Simulation summary

When the (100) facet of monoclinic H$_2$V$_2$O$_5$ [C2/m] (11.9 Å slab) is calculated with r²SCAN, the net magnetic moment μ is 0.2 Bohr magnetons per atom. When the (10-10) surface of Li3CeSb2 [P-3m1] (3.9 Å film) is calculated with PBEsol, the net magnetic moment μ is 0.2 Bohr magnetons per atom. When the (001) facet of cubic CrAl$_{12}$ [Im$\bar{3}$] (7.5 Å slab) is calculated with rVV10, the net magnetic moment μ is 0.1 Bohr magnetons per atom. When tetragonal MnCuO$_2$ [I4$_1$22] is calculated with HSE06, the net magnetic moment μ is 1.0 Bohr magnetons per atom. We ran r²SCAN on cubic TiMnRuAl [F$\bar{4}$3m] and found that its net magnetic moment μ is 0.5 Bohr magnetons per atom. We ran OFR2 on rhombohedral MgNi$_3$F$_8$ [R$\bar{3}$m] and found that its net magnetic moment μ is 0.5 Bohr magnetons per atom. When the (101) facet of tetragonal Tl$_2$MnCl$_2$Br$_4$ [I4/mmm] (22.8 Å slab) is calculated with PBEsol, the net magnetic moment μ is 0.3 Bohr magnetons per atom. When the (110) facet of tetragonal Ti$_5$Co$_4$Cu [P4/mmm] (6.2 Å slab) is calculated with r²SCAN (remark: doubtful), the net magnetic moment μ is 0.0 Bohr magnetons per atom.